Simulation summary

According to DFT (r2SCAN), AgO2Y (space group P6_3/mmc) has an average static dielectric constant of 9.9, an average polar optical phonon energy ħω_po of 60 meV and a mean energy of the phonon modes ⟨E_ph⟩ of 35 meV.